r2SCAN predicts that Zr4SiC2 [Cmcm] has a room-temperature resistivity of 47 uOhm cm.
PBEsol gives cubic perovskite BaNbO3 [Pm-3m] a room-temperature resistivity of 9 uOhm cm.